| formula | system | method | remark | C_Q(⁶⁷Zn) [MHz] | quadrupolar asymmetry |
|---|---|---|---|---|---|
| am-InGaZnO<sub>4</sub> | Zn atom (with a share of the trapped electrons; neighbours O at 1.99, 1.99 and 2.19 Å; nearest metal In at 2.55 Å; 1.61 Å from the defect) at an O vacancy holding one H (charge -1; as H on metal; the missing O was bonded to 3 In and 1 Zn; nearest metals Zn at 1.6 Å, In at 1.9 Å, In at 2.4 Å, In at 2.4 Å and Ga at 3.5 Å) | LAK on r²SCAN geometries | such values missed their lab check; a learned potential made the glass; metals trap two of the electrons, and in HSE06 such forms are almost never as stable as charge +1 | 27.7 | 0.41 |